DFT results

Q: What does DFT (r2SCAN) give for a primary knock-on boron atom in cubic BN in No. 216 (51.4 eV transferred to an atom coordinated to 4 N, single event, 184 atoms per cell, 0 K, initial momentum along [1 1 0.17], 28° off the direction to a bonded atom, B lying 2.5 Å downrange at a lateral offset of 0.3 Å) (remark: not checked against measurements)?
A: The total formation energy of the relaxed residual defects is 14.17 eV.

Task: estimate the PBEsol on r²SCAN geometries result for a recoiling Ga atom in GaP in F-43m (bonded to 4 P, 144-atom cell at 0 K, kicked along [-1 -0.72 0.65], 11° from pointing at a bonded neighbour, on a line that passes 0.5 Å from the P atom 2.3 Å ahead, one trajectory after a recoil of 17.2 eV) (remark: not checked against measurements).
Answer: total formation energy of the relaxed residual defects 2.62 eV

Q: What does r²SCAN molecular dynamics give for a recoiling W atom in WS2 (2H polytype, bonded to 6 S, 150-atom cell at 0 K, at r2SCAN+rVV10's lattice, kicked along [-1 0.5 0.5 0.29], 24° from pointing at a bonded neighbour, on a line that passes 1.0 Å from the S atom 2.2 Å ahead) (remark: not checked against measurements)?
A: The stored energy of the relaxed damage for a recoil energy of 20.6 eV is 9.57 eV.

Q: What does DFT (r2SCAN) give for a recoiling Al atom in AlSb in F-43m (bonded to 4 Sb, 144-atom cell at 0 K, kicked about 3° off [100], 53° from pointing at a bonded neighbour, on a line that passes 2.0 Å from the Sb atom 4.7 Å ahead, one trajectory after a recoil of 14.3 eV) (remark: not checked against measurements; run without spin, though a magnetic state lies lower)?
A: The total formation energy of the relaxed residual defects is 4.79 eV.